When BaSrAg2 (P4/nmm) is calculated with r²SCAN+rVV10, the density is 5.21 g/cm³ and the states at Fermi level is 0.481 per eV per atom. When V2ScRb3O8 (P-3m1, no. 164) is calculated with r²SCAN+rVV10, the density is 3.91 g/cm³, the energy above competing phases is -32 meV/atom and the cohesive energy is 5.62 eV/atom.